Computed values

| Formula | Space group | System | Functional | Remark | Result |
|---|---|---|---|---|---|
| 4H-SiC | - | carbon–silicon divacancy (Va_C–Va_Si), on the hexagonal site of C and the quasi-cubic site of Si, net spin 0 μB at charge -2 and 1 μB at charge -3 | DFT-r2SCAN | one charge would lose its carrier to a band | configuration coordinate displacement ΔQ for the -2/-3 transition 1.54 amu^½ Å; maximum displacement of any atom between the q = -2 and q = -3 geometries 0.17 Å |
| zinc-blende SiGe | - | vacancy–fluorine defect pair (Va_Si–F_i), an ordered alloy, net spin 2 μB at charge -1 and 1 μB at charge -2 | DFT-r2SCAN | the same atoms are lower as another defect; the spin is unsure; one charge would lose its carrier to a band | configuration coordinate displacement ΔQ for the -1/-2 transition 2.53 amu^½ Å; maximum displacement of any atom between the q = -1 and q = -2 geometries 0.28 Å |
| Ge–H bond scission by OH⁻(aq) in the GeH(GeH3)2-H cluster model of germanium | - | 3 further explicit waters, etchant at 1 mol/L, direct path with no adduct | ωB97M-V/C-PCM//B3LYP-D4 | this method missed its lab check; the change with temperature is unreliable; rough, as its top isn't a saddle; ωB97M-V's barriers for Ge and SiGe are far above those from measured etch rates | log10 of the Eyring rate constant per bond (s⁻¹) at 80 °C and 1 M etchant -8.2 |
| cubic Cu4MgY | F-43m, cubic | - | RPBE | not checked against measurements | electron-phonon coupling constant λ 0.249; transport lambda from the Eliashberg transport spectral function, 2∫α²_trF(ω)/ω dω 0.247; ω_log 14.7 meV |
| 1T-HfS2 | P-3m1 | interstitial Cl, with the pure elements as reservoirs | DFT-HSE06 | a lower state may be missing; not checked against measurements | ΔE_f(q = -1) with the Fermi energy at the VBM 2.78 eV |
| gas-phase reaction ZnEt2(NMe3) → ZnEt2 + NMe3 | - | - | ωB97M(2)//PBE0-D3(BJ) | not checked against measurements | enthalpy of bond dissociation at 298 K 44.3 kJ/mol |
| CoSi2 | Fm-3m | free-standing 1.04 nm diameter [100] nanowire, 36 atoms per repeat, as Co12Si24, 300 K, current along the wire, by projection on atomic spheres | DFT-r2SCAN | magnetic here, unlike the bulk, perhaps spuriously | relative contribution of under-coordinated atoms to the ballistic conductance 74.0 % |
| dissociation of an isolated CrOCl molecule into CrCl and O⁻ upon capture of a free electron | - | - | ωB97M-V//ωB97X-D3(BJ) | not checked against measurements; unsure, as CCSD(T) disagrees | 0 K thermochemical limit for the reaction 3.17 eV |